DFT results

r²SCAN run on 4H-SiC–amorphous Si0.9Al0.1O1.95 interface (remark: a learned potential made the glass) finished: dielectric layer mass density = 2.259 g cm⁻³, ion-clamped dielectric constant of the insulator = 2.162
r²SCAN run on SiGe–amorphous Dy0.9Si0.1O1.55 interface (remark: a learned potential made the glass; this method failed its lab check) finished: dielectric layer mass density = 7.608 g cm⁻³, ion-clamped dielectric constant of the insulator = 3.649